DFT results

At the SevenNet-0 (machine-learned potential) level, Be substituting for Ir (site 1 of 2) in FeIr3 (space group P4/mmm) (1 in 24) shows a substitution energy of -0.5 eV. According to r2SCAN, tantalum replacing hafnium (Ta_Hf) (site 2 of 2) in TiHf2NbO8 (space group Pmm2) (1 out of 4) (remark: doubtful: it includes the strain energy of another functional's geometry) has a substitution energy of 2.8 eV. At the r2SCAN+rVV10 level, niobium replacing manganese (Nb_Mn) in MnSn2 (space group I4/mcm) (1 out of 8) (remark: doubtful) shows a substitution energy of -0.2 eV. At the SevenNet-0 (machine-learned potential) level, P substituting for S in Be2Zn3SSe4 (space group I-4m2) (1 in 5) shows a substitution energy of 1.4 eV. According to r2SCAN+D3(BJ)-ATM, nitrogen replacing carbon (N_C) (site 2 of 8) in Hf3Ta4NbC8 (space group Cm) (1 out of 24) has a substitution energy of -1.5 eV. At the HSE06+D3(BJ) level, phosphorus replacing selenium (P_Se) (site 1 of 8) in Ta2WMoSe8 (space group P3m1) (1 out of 24) shows a substitution energy of 1.6 eV. According to PBEsol, carbon replacing boron (C_B) in Ga2BAs2Sb (space group Cm) (1 out of 5) has a substitution energy of 2.6 eV. At the r2SCAN level, gold replacing rhodium (Au_Rh) in Zr6RhSn (space group Pm-3) (1 out of 4) shows a substitution energy of -0.4 eV. According to r2SCAN+rVV10, nickel replacing cobalt (Ni_Co) in Be4CoAl (space group F-43m) (1 out of 8) has a substitution energy of 0.2 eV. According to r2SCAN, C substituting for N (next to 3 In and 3 Sc) in ScInN2 (space group C2/c) (1 in 16) has a substitution energy of 3.6 eV. According to PBEsol, nickel replacing platinum (Ni_Pt) in fluorite-type PtSn2 (space group Fm-3m) (1 out of 8) has a substitution energy of 0.8 eV. At the HSE06 level, platinum replacing rhodium (Pt_Rh) in Rh2In9 (space group P2_1/c) (1 out of 8) shows a substitution energy of 0.2 eV.